First-principles data

Formula	Symmetry	System	lab value	Method	Remark	Result
SrFe2P2	I4/mmm, no. 139	at 2.5 GPa	-	MACE-MPA-0 (machine-learned potential)	-	volume 16.1 Å³/atom
PbWO5	Pc, no. 7	-	-	PET-MAD-S 1.6 (machine-learned potential)	-	bulk modulus 124 GPa
TiCuAl4	Amm2, no. 38	+0.5% biaxial strain in the (001) plane	-	DFT (PBE)	-	density of states within about 0.2 eV of the Fermi level 0.333 states/eV per atom; energy relative to the unstrained cell 0.360 meV/atom; mean in-plane stress, positive in tension 0.920 GPa
Pb2ZrSnO6	Amm2, no. 38	+1% biaxial strain in the (001) plane	-	DFT (PBEsol)	doubtful	hole mass (harmonic mean over directions) 0.662 m_e
ZrTe2	P-3m1, no. 164	+1.5% biaxial strain in the (0001) plane	-	optB88-vdW	-	lowest optical phonon at the zone centre (negative if imaginary) 99.78 cm⁻¹
SrEu	Cmmm, no. 65	+1.5% shear strain between [010] and [001]	-	r2SCAN meta-GGA	-	net magnetic moment 0.00 μB/atom
FeCo3	Cmmm, no. 65	-	-	WC	-	calculated band gap 0.00 eV
PdPt3	Pmmm, no. 47	-	-	EAM (force field)	-	lowest optical phonon at the zone centre (negative if imaginary) 74.41 cm⁻¹
WMo2O6	P3m1	-	-	rev-vdW-DF2	-	formation energy -2.08 eV/atom
VReS3Te	P3m1	-	-	PBE+D3(BJ)	-	density of states within about 0.2 eV of the Fermi level 0.705 states/eV per atom; spin polarisation near the Fermi level -28.25 %; largest spin moment on one atom 0.601 μB
Ba2ScTaO6	Pmm2, no. 25	+3% uniaxial strain along [100]	-	r2SCAN meta-GGA	-	energy relative to the unstrained cell 9.722 meV/atom; uniaxial stress, positive in tension 7.331 GPa
HfSiO4	F-43m, no. 216	-	HfSiO4 (hafnon, zircon type, I41/amd): density 7 g/cm³	r2SCAN meta-GGA	-	density 3.278 g/cm³; mean distance to the nearest neighbour 1.670 Å; lattice constant a 8.185 Å; mean distance from the Hf site to its 4 nearest neighbours 1.924 Å
Si2GeSn	P3m1, no. 156	+2.4% biaxial strain in the (11-20) plane, other dimensions held	-	r2SCAN meta-GGA	-	mean distance to the nearest neighbour 2.508 Å; shortest distance from Sn to its first shell of neighbours 2.627 Å; longest distance from Sn to its first shell of neighbours 2.739 Å
La2RuGaO6	P4/mmm, no. 123	-	-	DFT (PBEsol)	-	net magnetic moment 0.05 μB/atom
BaTbFe3O7	Cmm2, no. 35	-	-	PBE+U	-	lattice constant a 11.30 Å; lattice constant b 11.96 Å; lattice constant c 5.437 Å
MoSeTe	-	2D slab	-	DFT (PBE)	doubtful: the gap is so narrow that the bands may be crossed or inverted	calculated smallest direct gap 0.218 eV
WVO4	Cmmm, no. 65	-0.5% uniaxial strain along [010]	-	DFT (PBE)	-	lattice constant a 6.643 Å; lattice constant b 6.818 Å; lattice constant c 2.869 Å; density 7.637 g/cm³; mean distance to the nearest neighbour 1.962 Å; shortest distance from O to its first shell of neighbours 1.941 Å
WVS4	P-6m2	on the lattice of WMoS4	-	DFT (PBEsol)	-	density of states within about 0.2 eV of the Fermi level 0.315 states/eV per atom; spin polarisation near the Fermi level -34.34 %; largest spin moment on one atom 0.811 μB
SrAg2BiP	I4mm, no. 107	-	-	PET-OMat-S (machine-learned potential)	-	bulk modulus 48 GPa
GeSiO4	F-43m	on the lattice of HfSiO4	-	PET-OMat-S (machine-learned potential)	without LO-TO splitting	highest zone-center phonon frequency 817 cm-1
YSc2In2N5	Amm2, no. 38	-	-	PET-OMAD-S (machine-learned potential)	-	shear modulus (Hill average) 111.2 GPa; Young's modulus (Hill average) 275.8 GPa; highest zone-centre vibration of the computed cell 605.7 cm⁻¹; energy relative to the I4mm order -0.248 meV/atom; Poisson's ratio (Hill average) 0.240; longitudinal speed of sound in a polycrystal 7.130 km/s
Mg7SiN6	Ibam, no. 72	-0.8% biaxial strain in the (001) plane	-	DFT (PBE)	-	longest distance from N to its first shell of neighbours 2.227 Å; strain normal to the (001) plane 0.801 %
SnGeSi4	Cm	-	-	LAK	-	calculated band gap 0.34 eV
Zn2STe	P3m1, no. 156	-2.25% biaxial strain in the (11-20) plane	-	revPBE	-	hole mass (harmonic mean over directions) 0.284 m_e